Simulation summary

Q: What does r²SCAN+rVV10 give for Nb2TiVO8 (space group C2/m) (+4.5% shear strain between [010] and [001])?
A: The calculated bandgap energy is 0.00 eV.